Formula, System, Theory, Quadrupolar coupling constant CQ for nitrogen-14 [MHz], Site spin magnetisation (Voronoi-cell integration) [electrons]
w-aluminum nitride, "Hf–vacancy defect pair (Hf_Al–V_N), charge +1, spin 1/2, about Cs symmetry, nucleus: N with 4 Al at 1.88 to 1.91 Å, 3.57 Å from the atom with the most spin, mean of 2 alike", r2SCAN on HSE06 geometries, 0.48, 0.015